Compound & System & Theory & Remark & Result \\
\hline
gaseous RhCl3(CO) & - & ωB97M-V//ωB97X-D3(BJ) & - & singlet–triplet energy difference (triplet minus singlet) 27.6 kJ mol⁻¹ \\
gaseous Ir(NH2NH)Cl2 & - & r²SCAN-D4//ωB97X-D3(BJ) & strong spin-orbit coupling is left out & singlet–triplet energy difference (triplet minus singlet) 4.3 kJ mol⁻¹ \\
gaseous Ru(SiCl3)Cl3 & - & r²SCAN-D4//ωB97X-D3(BJ) & - & singlet–triplet energy difference (triplet minus singlet) 5.2 kJ mol⁻¹ \\
gaseous Ni(NH2NH)(dmap) & dmap: 1-dimethylamino-2-propoxide & PW6B95-D3(BJ)//ωB97X-V & - & singlet–triplet energy difference (triplet minus singlet) 21.7 kJ mol⁻¹ \\
gaseous RhBrCl2 & - & r²SCAN-D4//ωB97X-D3(BJ) & a ground state's spin is unsure & singlet–triplet energy difference (triplet minus singlet) -25.1 kJ mol⁻¹; energy of the quintet relative to the singlet -11.3 kJ/mol \\
gaseous Rh(OH)Cl2 & - & r²SCAN-D4//ωB97X-D3(BJ) & a ground state's spin is unsure & singlet–triplet energy difference (triplet minus singlet) -3.7 kJ mol⁻¹ \\